Computed values

| Compound | System | Theory | Remark | Initial-state Zn 1s binding-energy shift (relative to its element's mean in the defect-free film) [eV] | Initial-state Zn 1s binding-energy shift (relative to the same atom without the defect) [eV] |
|---|---|---|---|---|---|
| amorphous gallium zinc oxide with an atomic Ga:Zn ratio of 1:2 | Zn atom (bonded to 5 O; 4.00 Å from the defect) at an O vacancy (charge 0; the missing O was bonded to 1 Ga and 2 Zn; nearest metals Zn at 1.3 Å, Ga at 1.6 Å, Zn at 2.2 Å, Zn at 3.4 Å and Ga at 3.4 Å) | r2SCAN | not checked against measurements; a learned potential made the glass; with the core hole its sign may differ | 0.03 | 0.14 |
| amorphous In-Ga-Zn-O (In:Ga:Zn = 5:1:6) | Zn atom (bonded to 4 O; 3.75 Å from the defect) at an O vacancy with one H 3.2 Å away (charge -1; as H on metal; the missing O was bonded to 1 In, 1 Ga and 1 Zn; the metals nearest to the vacant site are In at 1.7 Å, In at 2.0 Å, In at 2.3 Å, Zn at 2.3 Å and Zn at 3.7 Å) | r2SCAN | not checked against measurements; a learned potential made the glass; the structure isn't a minimum in HSE06; metals trap two of the electrons, and in HSE06 such forms are almost never as stable as charge +1; without the cell's charged background, about 0.2 eV higher per unit of positive charge; with the core hole its sign may differ | 0.05 | -0.12 |
| amorphous gallium zinc oxide with an atomic Ga:Zn ratio of 1:1 | Zn atom (bonded to 4 O; 2.36 Å from the defect) at interstitial H (charge -1; as a hydroxyl; nearest metals Zn at 2.4 Å, Zn at 2.4 Å, Zn at 2.6 Å, Zn at 2.7 Å and Zn at 3.2 Å) | r2SCAN | not checked against measurements; a learned potential made the glass; metals trap two of the electrons; includes a lasting rearrangement of the glass; without the cell's charged background, about 0.2 eV higher per unit of positive charge; with the core hole its sign may differ | 0.32 | -0.29 |